DFT results

OH-functionalized Si(100)-(2×1) with one OH/H pair on each dimer, identically oriented throughout the row, reaction O-H* + AlMe2(OiPr) → O-AlMe(OiPr)* + CH4 (first ligand exchange), cell area 1.18 nm² | r2SCAN+rVV10 | change in the cell's outward dipole (at the transition state, from the surface before the step) 0.05 e Å | Hirshfeld charge of the reacting H atom (at the transition state) 0.10 e | Hirshfeld charge of the reacting Al atom (at the transition state) 0.50 e | Hirshfeld charge of the reacting C atom (at the transition state) -0.22 e | change in the cell's outward dipole (after the step, with any gaseous product gone, from the surface before the step) 0.20 e Å